Computed values

Calculations on an extra W atom in amorphous HfO2 (charge +4, Fermi level at mid-gap, mean over cells' lowest sites) with PBEsol on r²SCAN geometries (remark: not checked against measurements; a learned potential made the glass; this method may prefer other sites) yield a solution energy with respect to elemental bulk W of 1.47 eV and a formation energy with μ_W set to the energy of an isolated W atom of -7.67 eV.
With r2SCAN, we obtain for Ni_i in amorphous HfAl2O5 (charge +3, Fermi level at mid-gap, mean over cells' lowest sites) (remark: not checked against measurements; a learned potential made the glass; the glass settled further in some cells) a solution energy with respect to elemental bulk Ni of 2.98 eV and a formation energy with μ_Ni set to the energy of an isolated Ni atom of -1.61 eV.